Computed values

With DFT (r2SCAN), we obtain for an In atom (bonded to 6 O; 3.81 Å from the defect) at an O vacancy holding one H (charge -1; as H on metal; the missing O was bonded to 3 In and 1 Ga; nearest metals In at 2.1 Å, In at 2.3 Å, Ga at 2.4 Å, In at 2.6 Å and Ga at 3.7 Å) in amorphous-phase InGaZnO4 (remark: such values missed their lab check, which had only other elements; a learned potential made the glass; metals trap two of the electrons, and in HSE06 such forms are almost never as stable as charge +1) a ¹¹⁵In quadrupolar coupling constant C_Q of 154 MHz and a η (EFG) of 0.66.